First-principles data

| formula | case | method | remark | result |
|---|---|---|---|---|
| α-cristobalite SiO2(101) slab terminated by single silanols at a coverage of 4.9 nm⁻² | reaction BuSH → SBu* + H* (by S-H scission, opening one of the surface's Si-O bonds; BuSH = butanethiol), 1.63 nm² of surface per supercell | r2SCAN+rVV10 | - | dTS(H–O) of the bond formed in the reaction 1.11 Å; dTS(S–Si) of the bond formed in the reaction 2.39 Å; dTS(S–H) of the bond cleaved in the reaction 1.74 Å; dTS(O–Si) of the bond cleaved in the reaction 1.86 Å; lower bound on the imaginary frequency of the transition state 287 1/cm |
| amorphous Al2O3 with 7.2 OH per nm², carrying the product of MoF6 → MoF5* + F* (with one of the surface's O pulled off it and onto the Mo in the product's settled form, so that the unit has no bond to the surface) | reaction MoOF5* + H2 → MoHF5(OH)*, 1.11 nm² cell | r2SCAN+rVV10 | one patch of a glass that a learned potential made; the precursor's own reaction is doubtful; the slab has a lower form | dTS(H–O) of the bond formed in the reaction 1.24 Å; dTS(Mo–H) of the bond formed in the reaction 1.84 Å; H-H distance at the transition state, for a bond that the reaction breaks 1.03 Å; lower bound on the imaginary frequency of the transition state 1559 1/cm |